Simulation summary

amorphous oxide of Ga and Zn in the atomic ratio 1:1, O atom (bonded to 3 Ga and 1 Zn; to 2 Ga and 1 Zn without the defect; 3.86 Å from the defect) at interstitial H (charge +1; as a hydroxyl; nearest metals Ga at 2.4 Å, Ga at 2.4 Å, Zn at 2.5 Å, Zn at 2.6 Å and Zn at 2.9 Å); DFT (r2SCAN) (remark: such values missed their lab check; a learned potential made the glass); C_Q(¹⁷O) 3.28 MHz; EFG asymmetry parameter η 0.23
gaseous Ta(OMe)2, name: dimethoxotantalum; binary-encounter-Bethe (BEB) theory on G0W0 levels//ωB97X-D3(BJ) (remark: not checked against measurements; a ground state's spin is unsure); Maxwellian EII rate coefficient at kT_e = 2 eV 1.9e-15 m³/s; Maxwellian EII rate coefficient at kT_e = 3 eV 8.7e-15 m³/s; Maxwellian EII rate coefficient at kT_e = 5 eV 3.6e-14 m³/s; Maxwellian EII rate coefficient at kT_e = 10 eV 1.4e-13 m³/s
α-quartz GeO₂ (P3₁21), S(O) center, net spin 1 μB at charge +1 and 0 μB at charge 0; hybrid DFT (HSE06) (remark: the same atoms are lower as another defect); mass-weighted structural difference ΔQ = (Σ m_i ΔR_i²)^½ between charge states +1 and 0 2.49 amu^½ Å; max. atomic displacement, +1/0 0.14 Å
the reaction SiHCl3* → SiHCl2* + Cl* on Si-terminated CoSi2(111) precovered with 16.1 Si per nm², 1.12 nm² cell; RPBE//rev-vdW-DF2 (remark: the reactant is unbound in this method, so this means little); reaction barrier measured from the adsorbed reactant 1.04 eV
TaN (P-62m), Co migration by the vacancy mechanism, on Ta's site, paired with a vacancy of Ta; PBEsol on r2SCAN geometries (remark: the same calculation in r2SCAN missed its lab check; may not be converged with the cell's size; a lower path may be missing); diffusion activation energy at constant vacancy concentration 3.71 eV
elementary step CH₃CH₂I* → CH₂CH₂I* + H* on I-covered Rh(111) with 5.0 preadsorbed I atoms per nm², 1.01 nm² cell; harmonic transition-state theory on optB88-vdW//rev-vdW-DF2 (remark: the same calculation in rev-vdW-DF2 missed its lab check on clean surfaces' barriers; an adsorbed state may be short-lived); lg(k_rev/s⁻¹) at 300 °C, site-normalised, unit coverages 8.8
Ru_i in amorphous ZnSnO₃, Fermi level at mid-gap; r2SCAN+rVV10 on r2SCAN geometries (remark: not checked against measurements; a learned potential made the glass; the cell was lower at charge +3, which isn't counted; charge or spin leaves the guest in some cells); most stable charge state 4 e
ZrB2 (P6/mmm), Ag migration by the vacancy mechanism, on Zr's site, paired with a vacancy of Zr; RPBE on r2SCAN geometries (remark: not checked against measurements; activation energies built on it missed their lab check); migration barrier within the (001) plane 4.57 eV; E_m (3D), upper bound 7.95 eV; maximum saddle-point energy of the dopant-moving jumps, with the lowest dopant–vacancy pair as zero 0.68 eV
amorphous In₂O₃, In atom (with a share of the trapped electrons; neighbours O at 2.16, 2.22, 2.27 and 2.33 Å; nearest metal In at 2.83 Å; 3.34 Å from the defect) at interstitial H (charge -1; as a hydroxyl; nearest metals In at 2.5 Å, In at 2.6 Å, In at 2.8 Å, In at 2.8 Å and In at 3.0 Å); LAK on r2SCAN geometries (remark: such values missed their lab check, which had only other elements; a learned potential made the glass; it may ionize in a larger cell; metals trap two of the electrons, and in HSE06 such forms are almost never as stable as charge +1; includes a lasting rearrangement of the glass); ¹¹⁵In C_Q -229 MHz; EFG asymmetry parameter η 0.29
scandium aluminum nitride ScAl₇N₈ (Cm), Au(Sc) center, an ordered alloy; DD-RSH-CAM; nearest-neighbour Au–N distance, charge state -1 2.12 Å; Au dopant offset from the lattice site at q = -1 0.26 Å; nearest-neighbour Au–N distance, charge state -2 2.16 Å; Au dopant offset from the lattice site at q = -2 0.32 Å
tantalum carbide TaC (Fm3̄m), freestanding 0.47-nm-thick (110)-oriented thin film, 3 atomic layers; PBEsol on rescaled r2SCAN geometries; N(E_F) 0.512 states/(eV atom)
gas-phase ion-pair formation e⁻ + LaH(NEtMe)2 → LaH(NEtMe)⁺ (rearranged) + NEtMe⁻ + e⁻; ωB97M-V//ωB97X-D3(BJ) (remark: not checked against measurements); 0 K thermochemical threshold energy 7.92 eV
Ta (P4₂/mnm), interstitial S diffusion, in the fastest direction, along [001]; RPBE + harmonic transition-state theory on rescaled r2SCAN geometries and vibrations (remark: not checked against measurements); log10 of the diffusion coefficient in m²/s at 100 °C -19.2; log10 of the diffusion coefficient in m²/s at 400 °C -13.4; log10 of the diffusion coefficient in m²/s at 800 °C -10.8; diffusion E_a (local Arrhenius slope, 400 °C) 0.95 eV; log₁₀[D₀/(m² s⁻¹)] at 400 °C -6.3
isolated Ge atom on 2×1-reconstructed Si(100) with each dimer atom capped by one Cl; r2SCAN+rVV10 (remark: a lower site may have been missed; the adatom is metastable, as it's lower once it enters or rearranges the surface); nearest-neighbour distance to Si at the preferred adsorption site 2.51 Å; elevation above the unadsorbed surface's outermost atom at the energetically lowest site -2.00 Å; q_Bader at the most stable adsorption site 0.10 e; unsigned Hirshfeld spin moment of the adatom in its ground-state adsorption site 0.00 μB
α-quartz SiO₂ (P3₂21), Al(Si)-Hf(Si), charge 0, spin 1/2, about C1 symmetry; r2SCAN on HSE06 geometries (remark: HSE06, which gave the structure, may spread the hole too far); total spin-up minus spin-down population of the Al atoms -0.01 electrons; total spin-up minus spin-down population of the Hf atoms -0.01 electrons; total spin-up minus spin-down population of the O atoms 1.02 electrons; total spin-up minus spin-down population of the Si atoms 0.00 electrons
beta-Si3N4 (P63/m), P on Si's site next to Ti on Si's site, charge -2, C1 symmetry, atom: the defect's P, with 3 N as neighbours; DFT (r2SCAN); single-atom spring constant k_max along the stiffest direction with all other atoms clamped 34.2 eV/Å²; on-site force constant along the intermediate principal axis (all other atoms fixed) 25.9 eV/Å²; on-site force constant along the softest direction (all other atoms fixed) 19.9 eV/Å²